First-principles data

According to r²SCAN, IrP2 [Pa-3] has an ω_max(Γ) without LO-TO splitting of 460 cm^-1, a lowest optic-mode frequency ω_opt,min of 45 cm^-1 and a r.m.s. frequency √⟨ω²⟩ of the vibrational modes of 255 cm^-1.
At the r²SCAN level, ClKO2Se [P21/m] shows an ω_max(Γ) without LO-TO splitting of 910 cm^-1, a dominant Raman peak position (120–400 cm⁻¹ window) of 151 cm^-1, an absolute Raman efficiency of the dominant line in the 120–400 cm⁻¹ window of 5464.6 10⁻⁹ per cm and steradian, a Raman efficiency summed over all non-longitudinal modes between 120 and 400 cm⁻¹ of 6340.8 10⁻⁹ per cm and steradian and an area of the dominant Raman band in the 120–400 cm⁻¹ window normalised to the whole-spectrum area of 17 %.
According to r²SCAN, FKO4SZn [P63] has an ω_max(Γ) without LO-TO splitting of 1261 cm^-1, a ν (strongest IR line) of 1039 cm^-1, an IR intensity ratio I_max/ΣI of 57 %, an integrated intensity of the strongest infrared band of 1830 km/mol per formula unit and a total integrated infrared absorption intensity per unit volume of 26.38 km/mol per Å³.
At the r²SCAN level, NbO6Rb2Ta [R3m] shows an ω_max(Γ) without LO-TO splitting of 875 cm^-1, a dominant Raman peak position (120–400 cm⁻¹ window) of 259 cm^-1, an absolute Raman efficiency of the dominant line in the 120–400 cm⁻¹ window of 1885.9 10⁻⁹ per cm and steradian, a Raman efficiency summed over all non-longitudinal modes between 120 and 400 cm⁻¹ of 5485.5 10⁻⁹ per cm and steradian and an area of the dominant Raman band in the 120–400 cm⁻¹ window normalised to the whole-spectrum area of 26 %.